DFT results

1. BiTe2Tl (R-3m), start: r²SCAN: GW (G0W0 from r²SCAN) calculated bandgap energy 0.88 eV
2. Dy2InSe (Cmcm): HSE06 (remark: 4f levels left out) calculated bandgap energy 0.00 eV
3. CsDySe2 (R-3m): r2SCAN (remark: 4f levels left out) calculated bandgap energy 2.20 eV
4. AlGa7N8 (P3m1): G0W0 with spin-orbit coupling calculated bandgap energy 3.83 eV